DFT results

Crystal  Space group  Theory  5d-projected electron count per La site in the occupied bands  Occupied La 5d band center relative to the Fermi level [eV]  4f-projected electron count per La site in the occupied bands  Occupied La 4f band center relative to the Fermi level [eV]  4d-projected electron count per Y site in the occupied bands  Occupied Y 4d band center relative to the Fermi level [eV]
orthorhombic LaY2Ag2  #63  DFT-r2SCAN  2.4  -1.48  0.1  -1.25  2.1  -1.28